Calculated properties

With HSE06, we obtain for ZnPdNiIn (F-43m, No. 216) a density of states within about 0.2 eV of the Fermi level of 0.340 states/eV per atom, a mean Fermi velocity of 10.27 10⁵ m/s, a shear modulus (Hill average) of 22.08 GPa, a Young's modulus (Hill average) of 62.88 GPa, an elastic constant C11 of 141.7 GPa and an elastic constant C12 of 135.2 GPa.
With r2SCAN, we obtain for Mg2Zn2S3Te (Cmmm) (on the lattice of Mg2Cd2S3Te) a density of states within about 0.2 eV of the Fermi level of 0.120 states/eV per atom.
Calculations on TiNiCuAl (F-43m, No. 216) with AM05 yield a density of states within about 0.2 eV of the Fermi level of 0.513 states/eV per atom and a mean Fermi velocity of 3.112 10⁵ m/s.
With PBEsol, we obtain for SnTe (P4_2/mmc, No. 131) (on the lattice of PtTe) (remark: doubtful) a density of states within about 0.2 eV of the Fermi level of 0.465 states/eV per atom.